crystal	space group	case	functional	result
CsRbTeF<sub>6</sub>	P3, no. 143	under biaxial strain of -1% in the (0001) plane	r²SCAN	volume 19 Å3/atom
Na<sub>2</sub>AgCl<sub>3</sub>	Immm, no. 71	under biaxial strain of +1% in the (001) plane	PET-OMat-S+D3(BJ) (machine-learned potential)	strain energy 0.681 meV atom⁻¹; average in-plane normal stress (+ tensile, − compressive) 0.510 GPa